DFT results

Within DFT (r2SCAN), Sb-121 Mossbauer data on Ni8In2Sb (C2/m) is found to have a Sb isomer shift δ (vs. InSb) of 3.37 mm/s, a Sb Mössbauer quadrupole coupling constant e²qQ of 2.17 mm/s, a Vzz(Sb) of -4.95 ×10²¹ V/m² and an EFG asymmetry parameter η at the Sb site of 0.42.
CaNiIn5 (P4/mmm) was studied in DFT (r2SCAN), where its Vzz(Ca) equals 0.52 ×10²¹ V/m², its EFG asymmetry parameter η at the Ca site equals 0.00, its magnitude of CQ(Ca) equals 0.509 MHz, its highest-frequency Ca NQR line equals 0.109 MHz, its Vzz(Ni) equals -0.83 ×10²¹ V/m² and its EFG asymmetry parameter η at the Ni site equals 0.00.
Within DFT (r2SCAN), La2AuZnGe2 (Pmm2) is found to have a magnetization M of 0.05 μB per atom.
ZrTc2 (P63/mmc) was studied in DFT (r2SCAN), where its plasma energy ħω_p equals 3.84 eV, its √⟨v_F²⟩ equals 3.31 ×10⁵ m/s, its ρ0 × λ equals 11.5 ×10⁻¹⁶ Ω m², its ωp,min equals 3.69 eV, its ħω_p (max) equals 4.11 eV and its ρ0λ along the best axis equals 10.2 ×10⁻¹⁶ Ω m².